Simulation summary

diamond cubic Si [Fd-3m], interstitial Rh, charge +1, spin 1, about Td symmetry, nucleus: Si with 4 Si at 2.35 Å, 5.93 Å from the atom with the most spin, mean of 12 alike by DD-PBE0 on HSE06 geometries (remark: the isotropic part lacks core polarization) → isotropic HFCC of ²⁹Si -0.95 MHz, A_dip(²⁹Si) (A∥ = A_iso + 2A_dip) -0.43 MHz